Simulation summary

diamond cubic Si (#227), pair made of Sn on a lattice site and a Fe interstitial, charge +1, spin 3/2, about C2v symmetry, nucleus: Si with 4 Si at 2.35 to 2.36 Å, 4.55 Å from the atom with the most spin, mean of 2 alike by HSE06 (remark: the isotropic part lacks core polarization) => ²⁹Si A-tensor principal component of least magnitude -2.48 MHz, ²⁹Si hyperfine parameter A_2 (principal values ordered by magnitude) -2.58 MHz, ²⁹Si principal hyperfine coupling constant of largest magnitude -3.60 MHz